At the r2SCAN meta-GGA level, PbSiO₄ [I4̄] (remark: without LO-TO splitting) shows a highest zone-center phonon of 912 cm-1.
At the MACE-MPA-0 (machine-learned potential) level, V₂B₃ [Cmcm] (+1% biaxial strain in the (001) plane) (remark: without LO-TO splitting) shows a highest zone-center phonon of 910 cm-1.